Calculated properties

crystal & symmetry & case & method & remark & result \\
\hline
isolated neutral He–He diatomic system & - & lowest electronic state found, relative to the separate atoms & scalar-relativistic ωB97M-V & the same calculation in r2SCAN missed its lab check on noble gases' repulsion below 80 eV & pair interaction energy at an interatomic distance of 0.05 Å 923.1 eV; pair interaction energy at an interatomic distance of 0.07 Å 602.6 eV; pair interaction energy at an interatomic distance of 0.1 Å 369.9 eV; pair interaction energy at an interatomic distance of 0.125 Å 266.7 eV; pair interaction energy at an interatomic distance of 0.15 Å 201.6 eV; pair interaction energy at an interatomic distance of 0.2 Å 127.2 eV \\
aqueous-phase reaction between HF and Si(OH)(GeH$_{3}$)$_{3}$ forming SiF(OH)(GeH$_{3}$)$_{2}$ and GeH$_{4}$ & - & undissociated molecules at 1 mol/L in pure water, no explicit solvent & DLPNO-CCSD(T)/CBS//B3LYP-D4 plus ωB97M-V/SMD solvation & checked against only a few measurements; the continuum hydrates HF too weakly & Δ$_{r}$G(25 °C) -113.2 kJ/mol \\
a regular Si-Si bond near the interface of SiO2 on Si(001) (model 3) & - & 1.6 Å into the Si from interface 1, total charge 0, reaction: Si-Si + HF → Si-F + H-Si & RPBE & one path at one site in one model; an end point may not be fully relaxed; not checked against measurements & relative energy of the initial state (zero: separated neutral site and HF gas molecule) 0.32 eV; E$_{TS}$ − E(site⁰) − E(HF, gas) 2.11 eV; energy of the final state with respect to the neutral site plus free HF 0.31 eV \\
Pca2_1 Hf$_{0.5}$Zr$_{0.5}$O$_{2}$ (111) slab in vacuum (5 cation layers) & - & polar axis c, Hf and Zr in alternate planes, at +3% biaxial strain, bare & r²SCAN+rVV10 & not checked against measurements & in-plane normal stress of the equally strained bulk along the 7.36 Å lattice vector (positive in tension) 8.70 GPa; in-plane stress σ orthogonal to the 7.36 Å cell vector (bulk reference at the same strain, + tensile, − compressive) 8.51 GPa; magnitude of the in-plane shear stress along the 7.36 Å cell edge in the bulk crystal at the same strain 1.16 GPa \\
amorphous SiO2 with 4.1 OH per nm² & - & reaction O-Si(SiCl3)Cl2* + H2O → O-Si(SiCl3)Cl(OH)* + HCl (co-reactant's ligand exchange; following O-H* + Si2Cl6 → O-Si(SiCl3)Cl2* + HCl; the grafted Si is bonded to one O of the surface; SiCl3 = trichlorosilyl), 1.45 nm² cell & transition-state theory on RPBE//r²SCAN+rVV10 & r2SCAN+rVV10 missed its lab check on barriers; a higher saddle may lie on the way; one patch of a glass that a learned potential made & log10 of the gas-surface reaction rate in s⁻¹ per free site at a reactant gas pressure of 1 Torr and 100 °C -5.7; log10 of the gas-surface reaction rate in s⁻¹ per free site at a reactant gas pressure of 1 Torr and 200 °C -4.3; log10 of the gas-surface reaction rate in s⁻¹ per free site at a reactant gas pressure of 1 Torr and 300 °C -3.4; log10 of the gas-surface reaction rate in s⁻¹ per free site at a reactant gas pressure of 1 Torr and 400 °C -2.8; log10 of the rate constant in s⁻¹ from the adsorbed state at 100 °C 3.1 \\
WAl5 & P6322 & (10-11) surface, outer planes as cut: W/Al/W/Al at depths of 0.0/0.3/0.6/0.9 Å & rev-vdW-DF2 & not checked against measurements & work function 4.17 eV \\
zinc blende AlAs & #216 & As vacancy defect ($\mathrm{Vac_{As}}$), charge +3, atom: Al with 3 As at 2.39 Å, 3.1 Å from the defect & DFT-r2SCAN & - & ground-state Bader charge of Al 1.90 e; change in Al Bader charge relative to the perfect crystal -0.09 e \\
aqueous conversion of [In(C3H5O3)(H2O)4]²⁺ (octahedral, singlet, ligand bound by 1 alcohol OH and 1 carboxyl O, protonated at coordinated alcohol O) to [In(C3H5O3)(H2O)6]²⁺ (capped trigonal prismatic, singlet, ligand bound by 1 carboxyl O, protonated at alcohol O) & - & balanced by liquid water; ligand, in any protonation state: L-lactate & LC-ωPBE-D3(BJ)/SMD//B3LYP-D4 with no outer waters & not checked against measurements & ΔG⦵ at 25 °C 43.8 kJ/mol \\
ionizing electron–Co(SiH$_{3}$)(CO)$_{2}$ collision producing Co(CO)$_{2}$ + SiH$_{3}$⁺ + 2e in the gas phase & - & - & r²SCAN-D4//ωB97X-D3(BJ) & not checked against measurements; the double hybrid and the other functionals disagree; a ground state's spin is unsure & thermochemical threshold E$_{th}$(0 K) 10.14 eV \\
the gas-phase dissociative electron attachment e⁻ + FeO(OH) → FeO + OH⁻ & - & - & CCSD(T)//ωB97X-D3(BJ) & not checked against measurements; some of this molecule's thresholds have a large triples correction; a ground state's spin is unsure & thermochemical threshold E$_{th}$(0 K) 2.34 eV \\
surface decomposition of CH$_{2}$CN* to CHCN* + H* on the Si termination of NiSi$_{2}$(111) & - & - & r²SCAN+rVV10//rev-vdW-DF2 & the same calculation in rev-vdW-DF2 missed its lab check & reaction barrier measured from the adsorbed reactant 1.27 eV \\
the gas-phase ion-pair formation e⁻ + BMe2(NMe2) → BMe(NMe2)⁺ + CH3⁻ + e⁻ & - & - & r²SCAN-D4//ωB97X-D3(BJ) & not checked against measurements & thermochemical threshold E$_{th}$(0 K) 9.90 eV \\